First-principles data

Calculations on Cs2LaYO4 in P2/m with DFT-HSE06 yield a computed band gap of 3.64 eV.
Calculations on Ti₂SnSi₃C₆ in P1, no. 1 with HSEsol (remark: doubtful: this method may have relaxed the cell to another structure than the given one) yield a computed minimum direct band gap of 0.830 eV.
With DFT-HSE06, we obtain for Ag4Cu3Al in I4/mmm (+3.6% uniaxial strain along [001]) a computed band gap of 0.00 eV.
Calculations on A15 Cr3Rh in Pm-3n (+1% biaxial strain in the (001) plane) with DFT-PBEsol yield a volume of 12.1 Å^3/atom.
With DFT-r2SCAN, we obtain for SrFeSn₂Ge in I4mm, no. 107 a volume of 23.7 Å^3/atom.
With DFT-PBEsol, we obtain for RuCo3NiAg3 in P1 (P1 order with 43% unlike pairs) an electronic density of states near the Fermi level (within about 0.4 eV) of 1.037 states/eV per atom, a spin polarization ratio near the Fermi energy of -49.12 %, a max. atomic spin moment ms of 1.808 μB and an energy relative to the P1 ordering with 40% unlike pairs of -0.193 meV per atom.
With AM05, we obtain for V₄C₂InSn in P6̄m2, no. 187 (remark: doubtful: the average over energy may be far from the value at the Fermi level itself, and can even change the other way) an electronic density of states near the Fermi level (within about 0.2 eV) of 0.761 states/eV per atom.
Calculations on RbYIn₂Cl₆ in R3, no. 146 with DFT-HSE06 yield a volume of 35.8 Å^3/atom.
Calculations on InCuAl2O4 in P-6m2 (-2.25% uniaxial strain along [11-20]) with DFT-r2SCAN (remark: doubtful: the gap is so narrow that the bands may be crossed or inverted) yield a computed minimum direct band gap of 0.066 eV.
With r2SCAN+rVV10, we obtain for Hf₂NbSe₃Te₃ in P3m1, no. 156 (+2% biaxial strain in the (0001) plane, other dimensions held) a mean nearest-neighbour distance of 2.755 Å, a shortest center-to-vertex distance in the Se coordination polyhedron of 2.653 Å and a d_max from Se to its first coordination shell of 2.687 Å.
Calculations on UAuSb₂ in P4/nmm, no. 129 (+3% biaxial strain in the (001) plane) with r2SCAN+SOC yield an electronic density of states near the Fermi level (within about 0.4 eV) of 0.757 states/eV per atom, a max. atomic spin moment ms of 2.366 μB and a maximum on-site orbital magnetic moment (absolute value) of 1.783 μB.
With DFT-PBEsol, we obtain for Y2HfTaZn12 in P-6m2 a volume of 16.1 Å^3/atom.